Calculated properties

Eu2Zn2GeSn [P-6m2] / PBEsol (remark: without LO-TO splitting) / highest zone-center phonon frequency: 221 cm⁻¹
AgCuZnSiTe4 [I-4] / AM05 (remark: without LO-TO splitting) / highest zone-center phonon frequency: 341 cm⁻¹
SrMgPd2Cd [I-4m2] / PET-MAD-S 1.6 (machine-learned potential) (remark: without LO-TO splitting) / highest zone-center phonon frequency: 229 cm⁻¹
Sb2Ga2PAs3 [F-43m] / PET-OMAD-S (machine-learned potential) (remark: without LO-TO splitting) / highest zone-center phonon frequency: 246 cm⁻¹
Mg6CdAl [P4/mmm] / SevenNet-l3i5 (machine-learned potential) (remark: without LO-TO splitting) / highest zone-center phonon frequency: 219 cm⁻¹
C12H16Cl4N2O6Pt [P-1] / PET-MAD-S 1.6+D3(BJ) (machine-learned potential) (remark: without LO-TO splitting) / highest zone-center phonon frequency: 3667 cm⁻¹
AlWMo2Co12 [P-6m2] / PET-OMat-S (machine-learned potential) (remark: without LO-TO splitting) / highest zone-center phonon frequency: 335 cm⁻¹
NiAl3 [Pmmm], +1.6% equibiaxial strain in (001), other strain components zero / r2SCAN (remark: without LO-TO splitting) / highest zone-center phonon frequency: 393 cm⁻¹
Sr4Te3 [R-3m] / MACE-MPA-0+D3(BJ) (machine-learned potential) (remark: without LO-TO splitting) / highest zone-center phonon frequency: 143 cm⁻¹
Fr2KAlCl6 [Fm-3m] / PET-MAD-S 1.6 (machine-learned potential) (remark: without LO-TO splitting) / highest zone-center phonon frequency: 327 cm⁻¹
BeCdSe2 [I-42d] / PET-MAD-S 1.6 (machine-learned potential) (remark: without LO-TO splitting) / highest zone-center phonon frequency: 496 cm⁻¹
ZrRuFeGe [F-43m] / PBEsol (remark: without LO-TO splitting) / highest zone-center phonon frequency: 240 cm⁻¹
InAlNSb [Pmc2_1] / PET-OMAD-S (machine-learned potential) (remark: without LO-TO splitting) / highest zone-center phonon frequency: 748 cm⁻¹
K2CuAgHf2Te6 [Amm2] / SevenNet-0 (machine-learned potential) (remark: without LO-TO splitting) / highest zone-center phonon frequency: 138 cm⁻¹
TmAgTe2 [R-3m] / MACE-MPA-0 (machine-learned potential) (remark: without LO-TO splitting) / highest zone-center phonon frequency: 124 cm⁻¹
PdNiSi [P4/nmm] / SevenNet-l3i5 (machine-learned potential) (remark: without LO-TO splitting) / highest zone-center phonon frequency: 402 cm⁻¹